Computed values

1. gaseous SbHF, name: fluorohydridoantimony: B2GP-PLYP-D3(BJ)//ωB97X-D3(BJ) (remark: not checked against measurements) vertical ionization energy 8.68 eV, adiabatic ionisation potential (AIP) 8.64 eV, vertical first electron affinity 1.22 eV, adiabatic electron affinity 1.32 eV, first VDE of the corresponding monoanion 1.36 eV
2. gaseous In(C5Me5)Me2, name: dimethyl(pentamethylcyclopentadienyl)indium: B2GP-PLYP-D3(BJ)//ωB97X-D3(BJ) (remark: not checked against measurements) vertical ionization energy 7.03 eV, adiabatic ionisation potential (AIP) 6.57 eV, AEA (anion rearranges) 0.46 eV, vertical photodetachment energy of the anion in its rearranged form 1.30 eV
3. gaseous Ta(O)H(OiPr)2, name: hydridodiisopropoxooxotantalum: ωB97M-V//ωB97X-D3(BJ) (remark: not checked against measurements) vertical ionization energy 10.44 eV, adiabatic IP (cation undergoes rearrangement) 7.22 eV
4. gaseous Hf(EtCp)(NMe2)2, name: bis(dimethylamido)(ethylcyclopentadienyl)hafnium: ωB97M-V//ωB97X-D3(BJ) (remark: not checked against measurements) vertical ionization energy 5.33 eV, adiabatic IP (cation undergoes rearrangement) 4.87 eV